Calculated properties

According to TASK, the tetragonal K2NaNbSe4 (100) surface (space group I-42m) (d_slab = 4.0 Å) has an electron affinity (EA) of 2.92 eV.
According to MGGAC, an isolated sheet of monoclinic BiInSb2Te6 (space group Pm) (2-layer) (remark: doubtful) has an electron affinity (EA) of 4.77 eV.
According to r2SCAN, the (100) surface of BaYNO (space group Pca21) (10.7 Å film) has an electron affinity (EA) of 1.24 eV.
According to optPBE-vdW, the tetragonal Rb2PdH2 (001) surface (space group I4/mmm) (d_slab = 12.7 Å) has an electron affinity (EA) of 1.47 eV.
According to HISS, the (010) surface of Cd2HgSe2Te (space group Cm) (4.4 Å film) has an electron affinity (EA) of 3.49 eV.
At the PBEsol level, the rhombohedral RbAlSbH (11-20) surface (space group R3m) (d_slab = 13.1 Å) shows an electron affinity (EA) of 2.68 eV.
According to PBEsol, the orthorhombic ScAgSe2 (001) surface (space group P212121) (d_slab = 19.6 Å) has an electron affinity (EA) of 5.05 eV.
According to HSE06, the tetragonal WVO4 (110) surface (space group I41md) (d_slab = 4.7 Å) has an electron affinity (EA) of 4.60 eV.
At the r2SCAN level, the (001) surface of CuCo2As2O8 (space group P-1) (12.4 Å film) shows an electron affinity (EA) of 6.24 eV.
At the optB88-vdW level, the orthorhombic BaInP (100) surface (space group Pnma) (d_slab = 3.8 Å) shows an electron affinity (EA) of 2.37 eV.
According to HSE06@PBE, the AlAs (110) surface (d_slab = 8.0 Å) has an electron affinity (EA) of 3.93 eV. In the lab, AlAs (F-43m) shows an electron affinity of 3.5 eV (approximate value).
At the r2SCAN level, the rhombohedral RbRuF6 (11-20) surface (space group R-3m) (d_slab = 7.8 Å) shows an electron affinity (EA) of 6.40 eV.
At the LDA level, a neutral vacant Te site in a sheet of SiBiTe3 (30 atoms per supercell) (remark: doubtful) shows an electron affinity (EA) of 4.54 eV.
At the r2SCAN level, the orthorhombic AgGaS2 (100) surface (space group Pmn21) (d_slab = 3.9 Å) shows an electron affinity (EA) of 3.37 eV.
According to PBEsol, the (110) surface of chalcopyrite CuGaTe2 (space group I-42d) (8.5 Å film) has an electron affinity (EA) of 3.92 eV.
According to HISS, a (001) thin film of Ni2PtF8 (slab thickness of about 8 Å, indexed in the ordered cell, F atoms nearest the surface replaced with H) has an electron affinity (EA) of 2.84 eV.
At the PBEsol level, the cubic HgF2 (110) surface (d_slab = 21.5 Å) shows an electron affinity (EA) of 6.48 eV.
At the r2SCAN level, the trigonal LaLuO3 (11-20) surface (space group P3m1) (d_slab = 7.5 Å) shows an electron affinity (EA) of 1.04 eV.
According to HSEsol, the orthorhombic Cu2SnS3 (010) surface (space group Imm2) (d_slab = 17.1 Å) (remark: doubtful: this k-mesh is coarse for a metal) has an electron affinity (EA) of 4.75 eV.
According to PBEsol, the rhombohedral KScS2 (11-20) surface (space group R-3m) (d_slab = 9.5 Å) has an electron affinity (EA) of 2.88 eV.
According to PBEsol+U, the orthorhombic VAlF5 (001) surface (space group Immm) (d_slab = 11.3 Å) has an electron affinity (EA) of 4.25 eV.
At the rVV10 level, a sheet of SrPb2O2Cl2 (space group C2/m) (1 layer) shows an electron affinity (EA) of 3.33 eV.
At the N12 level, Te substituting for I in a sheet of RhClI2 (1 in 16) (remark: doubtful) shows an electron affinity (EA) of 4.96 eV.
At the PBEsol+D3 level, the tetragonal GaP (001) surface (space group P42/mnm) (d_slab = 5.8 Å) shows an electron affinity (EA) of 4.72 eV. Measurements on GaP (F-43m) find an electron affinity of 3.75 eV.